{"formula": "TaFeRhPt", "sg": "#47", "xc": "r2SCAN meta-GGA", "electrons per atom (filled shells, Pt 5d)": 8.9, "band centre from the Fermi level (filled shells, Pt 5d) [eV]": -4.63}
{"formula": "La12RuIr6", "sg": "#148", "xc": "r2SCAN meta-GGA", "electrons per atom (filled shells, La 5d)": 2.1, "band centre from the Fermi level (filled shells, La 5d) [eV]": -2.17, "electrons per atom (filled shells, La 4f)": 0.2, "band centre from the Fermi level (filled shells, La 4f) [eV]": -2.24, "electrons per atom (filled shells, Ru 4d)": 7.4, "band centre from the Fermi level (filled shells, Ru 4d) [eV]": -2.22}
{"formula": "Hf4Ir2In5", "sg": "#10", "xc": "r2SCAN meta-GGA", "electrons per atom (filled shells, In 5p)": 2.2, "band centre from the Fermi level (filled shells, In 5p) [eV]": -3.20}
{"formula": "CdTiTeO6", "sg": "#163", "xc": "r2SCAN meta-GGA", "electrons per atom (filled shells, Cd 4d)": 9.9, "band centre from the valence band top (filled shells, Cd 4d) [eV]": -5.78, "electrons per atom (filled shells, Ti 3d)": 1.9, "band centre from the valence band top (filled shells, Ti 3d) [eV]": -2.90, "electrons per atom (filled shells, Te 5s)": 0.7, "band centre from the valence band top (filled shells, Te 5s) [eV]": -9.10}
{"formula": "Zr2RuRh", "sg": "#123", "xc": "r2SCAN meta-GGA", "electrons per atom (filled shells, Zr 4d)": 2.9, "band centre from the Fermi level (filled shells, Zr 4d) [eV]": -3.12, "electrons per atom (filled shells, Ru 4d)": 7.4, "band centre from the Fermi level (filled shells, Ru 4d) [eV]": -2.90, "electrons per atom (filled shells, Rh 4d)": 8.3, "band centre from the Fermi level (filled shells, Rh 4d) [eV]": -3.38}
{"formula": "Y3RhIr2InSn2", "sg": "#38", "xc": "r2SCAN meta-GGA", "electrons per atom (filled shells, Sn 5p)": 2.7, "band centre from the Fermi level (filled shells, Sn 5p) [eV]": -3.09}
{"formula": "NaSrBi", "sg": "#189", "xc": "r2SCAN+rVV10", "electrons per atom (filled shells, Bi 6s)": 1.8, "band centre from the valence band top (filled shells, Bi 6s) [eV]": -9.82, "electrons per atom (filled shells, Bi 6p)": 4.9, "band centre from the valence band top (filled shells, Bi 6p) [eV]": -1.23}
{"formula": "Am2TaVO6", "sg": "#14", "xc": "r2SCAN+U", "electrons per atom (filled shells, Am 6d)": 1.0, "band centre from the Fermi level (filled shells, Am 6d) [eV]": -5.69, "electrons per atom (filled shells, Am 5f)": 6.6, "band centre from the Fermi level (filled shells, Am 5f) [eV]": -0.66, "electrons per atom (filled shells, Ta 5d)": 2.4, "band centre from the Fermi level (filled shells, Ta 5d) [eV]": -6.59}
{"formula": "Mg5Pt4Cu", "sg": "#123", "xc": "r2SCAN meta-GGA", "electrons per atom (filled shells, Pt 5d)": 9.4, "band centre from the Fermi level (filled shells, Pt 5d) [eV]": -3.38, "electrons per atom (filled shells, Cu 3d)": 9.9, "band centre from the Fermi level (filled shells, Cu 3d) [eV]": -3.14}
{"formula": "CsRb2GaAs2", "sg": "#72", "xc": "r2SCAN+rVV10", "electrons per atom (filled shells, Ga 4p)": 1.9, "electrons per atom (filled shells, As 4s)": 1.6, "band centre from the valence band top (filled shells, As 4s) [eV]": -9.50, "electrons per atom (filled shells, As 4p)": 4.3, "band centre from the valence band top (filled shells, As 4p) [eV]": -1.28}
{"formula": "Mn7Sn(PO4)12", "sg": "#1", "xc": "r2SCAN+U", "electrons per atom (filled shells, P 3p)": 1.0, "band centre from the Fermi level (filled shells, P 3p) [eV]": -5.14, "electrons per atom (filled shells, O 2p)": 4.9, "band centre from the Fermi level (filled shells, O 2p) [eV]": -2.95}
{"formula": "HfMn6Ga2Sn4", "sg": "P6/mmm", "xc": "r2SCAN meta-GGA", "electrons per atom (filled shells, Ga 4p)": 2.7, "band centre from the Fermi level (filled shells, Ga 4p) [eV]": -3.19, "electrons per atom (filled shells, Sn 5s)": 1.5, "band centre from the Fermi level (filled shells, Sn 5s) [eV]": -7.57, "electrons per atom (filled shells, Sn 5p)": 2.9, "band centre from the Fermi level (filled shells, Sn 5p) [eV]": -3.45}
{"formula": "C26H32N2O8", "sg": "#2", "xc": "r2SCAN+rVV10", "electrons per atom (filled shells, C 2p)": 2.7, "band centre from the valence band top (filled shells, C 2p) [eV]": -4.63, "electrons per atom (filled shells, H 1s)": 0.7, "band centre from the valence band top (filled shells, H 1s) [eV]": -5.27, "electrons per atom (filled shells, O 2p)": 4.7, "band centre from the valence band top (filled shells, O 2p) [eV]": -3.95}
{"formula": "Li2IrPtCd2In2", "sg": "#115", "xc": "r2SCAN meta-GGA", "electrons per atom (filled shells, Ir 5d)": 8.4, "band centre from the Fermi level (filled shells, Ir 5d) [eV]": -2.23, "electrons per atom (filled shells, Pt 5d)": 9.2, "band centre from the Fermi level (filled shells, Pt 5d) [eV]": -3.24, "electrons per atom (filled shells, Cd 4d)": 10, "band centre from the Fermi level (filled shells, Cd 4d) [eV]": -9.12}
{"formula": "Ti6GaAl5", "sg": "#10", "xc": "r2SCAN meta-GGA", "electrons per atom (filled shells, Al 3p)": 2.4, "band centre from the Fermi level (filled shells, Al 3p) [eV]": -3.07}
{"formula": "Pd8Al2Bi", "sg": "Cm", "xc": "r2SCAN meta-GGA", "electrons per atom (filled shells, Pd 4d)": 9.4, "band centre from the Fermi level (filled shells, Pd 4d) [eV]": -2.86, "electrons per atom (filled shells, Al 3p)": 2.0, "band centre from the Fermi level (filled shells, Al 3p) [eV]": -3.57, "electrons per atom (filled shells, Bi 6s)": 1.7, "band centre from the Fermi level (filled shells, Bi 6s) [eV]": -11.55}
{"formula": "sulvanite-type copper vanadium selenide", "xc": "r2SCAN meta-GGA", "electrons per atom (filled shells, Cu 3d)": 9.7, "band centre from the valence band top (filled shells, Cu 3d) [eV]": -2.52, "electrons per atom (filled shells, V 3d)": 3.9, "band centre from the valence band top (filled shells, V 3d) [eV]": -2.54, "electrons per atom (filled shells, Se 4p)": 4.6, "band centre from the valence band top (filled shells, Se 4p) [eV]": -3.48}
{"formula": "Sr3Mg9Ag2", "sg": "#71", "xc": "r2SCAN meta-GGA", "electrons per atom (filled shells, Ag 4d)": 9.9, "band centre from the Fermi level (filled shells, Ag 4d) [eV]": -5.01}
{"formula": "Rh6BSb2", "sg": "#12", "xc": "r2SCAN meta-GGA", "electrons per atom (filled shells, Rh 4d)": 8.4, "band centre from the Fermi level (filled shells, Rh 4d) [eV]": -2.85, "electrons per atom (filled shells, B 2p)": 2.3, "band centre from the Fermi level (filled shells, B 2p) [eV]": -5.31, "electrons per atom (filled shells, Sb 5s)": 1.5, "band centre from the Fermi level (filled shells, Sb 5s) [eV]": -10.75}
{"formula": "Hg2B12H12", "sg": "#14", "xc": "r2SCAN meta-GGA", "electrons per atom (filled shells, Hg 5d)": 9.9, "band centre from the valence band top (filled shells, Hg 5d) [eV]": -5.26, "electrons per atom (filled shells, B 2p)": 2.4, "band centre from the valence band top (filled shells, B 2p) [eV]": -2.71, "electrons per atom (filled shells, H 1s)": 1.0, "band centre from the valence band top (filled shells, H 1s) [eV]": -2.83}
{"formula": "Ti3PdO", "sg": "Cmcm", "xc": "r2SCAN meta-GGA", "electrons per atom (filled shells, Ti 3d)": 2.8, "band centre from the Fermi level (filled shells, Ti 3d) [eV]": -1.90, "electrons per atom (filled shells, Pd 4d)": 9.1, "band centre from the Fermi level (filled shells, Pd 4d) [eV]": -4.13, "electrons per atom (filled shells, O 2p)": 4.9, "band centre from the Fermi level (filled shells, O 2p) [eV]": -7.74}
{"formula": "LaTh4Se5", "sg": "#12", "xc": "r2SCAN+rVV10", "electrons per atom (filled shells, La 5d)": 2.2, "electrons per atom (filled shells, La 4f)": 0.2, "band centre from the Fermi level (filled shells, La 4f) [eV]": -1.95, "electrons per atom (filled shells, Th 6d)": 2.8, "electrons per atom (filled shells, Th 5f)": 0.6, "band centre from the Fermi level (filled shells, Th 5f) [eV]": -1.89}
{"formula": "Cs2Ag2Se3", "sg": "#15", "xc": "r2SCAN+rVV10", "electrons per atom (filled shells, Cs 5p)": 6.0, "band centre from the valence band top (filled shells, Cs 5p) [eV]": -9.20, "electrons per atom (filled shells, Ag 4d)": 9.8, "band centre from the valence band top (filled shells, Ag 4d) [eV]": -4.09, "electrons per atom (filled shells, Se 4p)": 4.8, "band centre from the valence band top (filled shells, Se 4p) [eV]": -2.70}
{"formula": "Mg6AlSn", "sg": "#123", "xc": "r2SCAN meta-GGA", "electrons per atom (filled shells, Al 3p)": 3.5, "band centre from the Fermi level (filled shells, Al 3p) [eV]": -2.39, "electrons per atom (filled shells, Sn 5s)": 1.8, "band centre from the Fermi level (filled shells, Sn 5s) [eV]": -7.45, "electrons per atom (filled shells, Sn 5p)": 4.2, "band centre from the Fermi level (filled shells, Sn 5p) [eV]": -2.70}
{"formula": "C6H8AuN3", "sg": "#12", "xc": "r2SCAN+rVV10", "electrons per atom (filled shells, H 1s)": 0.6, "band centre from the valence band top (filled shells, H 1s) [eV]": -7.02}
{"formula": "ZrPd2Au6", "sg": "C2/m", "xc": "r2SCAN meta-GGA", "electrons per atom (filled shells, Zr 4d)": 2.9, "band centre from the Fermi level (filled shells, Zr 4d) [eV]": -3.49, "electrons per atom (filled shells, Pd 4d)": 9.3, "band centre from the Fermi level (filled shells, Pd 4d) [eV]": -2.94, "electrons per atom (filled shells, Au 5d)": 9.7, "band centre from the Fermi level (filled shells, Au 5d) [eV]": -4.68}
{"formula": "CaLaCo4Si2", "sg": "P-6m2", "xc": "r2SCAN meta-GGA", "electrons per atom (filled shells, La 5d)": 2.2, "band centre from the Fermi level (filled shells, La 5d) [eV]": -2.29, "electrons per atom (filled shells, La 4f)": 0.2, "band centre from the Fermi level (filled shells, La 4f) [eV]": -1.95, "electrons per atom (filled shells, Co 3d)": 7.8, "band centre from the Fermi level (filled shells, Co 3d) [eV]": -2.79}
{"formula": "garnet-type Ca3Zn3Te2O12", "xc": "r2SCAN meta-GGA", "electrons per atom (filled shells, O 2p)": 5.2, "band centre from the valence band top (filled shells, O 2p) [eV]": -2.18}
{"formula": "Mn2GaV2Se8", "sg": "#44", "xc": "r2SCAN meta-GGA", "electrons per atom (filled shells, Mn 3d)": 5.3, "band centre from the Fermi level (filled shells, Mn 3d) [eV]": -3.53, "electrons per atom (filled shells, Ga 4s)": 1.1, "band centre from the Fermi level (filled shells, Ga 4s) [eV]": -7.89, "electrons per atom (filled shells, Ga 4p)": 1.7, "electrons per atom (filled shells, V 3d)": 3.7}
{"formula": "CuFe5O8", "sg": "F-43m", "xc": "r2SCAN+U", "electrons per atom (filled shells, Cu 3d)": 9.6, "band centre from the valence band top (filled shells, Cu 3d) [eV]": -0.88, "electrons per atom (filled shells, Fe 3d)": 5.7, "band centre from the valence band top (filled shells, Fe 3d) [eV]": -7.17, "electrons per atom (filled shells, O 2p)": 5.2, "band centre from the valence band top (filled shells, O 2p) [eV]": -4.82}
{"formula": "Mg6ZnIn12", "sg": "#148", "xc": "r2SCAN meta-GGA", "electrons per atom (filled shells, Zn 3d)": 10, "band centre from the Fermi level (filled shells, Zn 3d) [eV]": -7.69, "electrons per atom (filled shells, In 5s)": 1.4, "band centre from the Fermi level (filled shells, In 5s) [eV]": -4.98, "electrons per atom (filled shells, In 5p)": 2.2, "band centre from the Fermi level (filled shells, In 5p) [eV]": -3.21}
{"formula": "Y3Ag2In3", "sg": "#189", "xc": "r2SCAN meta-GGA", "electrons per atom (filled shells, In 5p)": 2.3, "band centre from the Fermi level (filled shells, In 5p) [eV]": -2.23}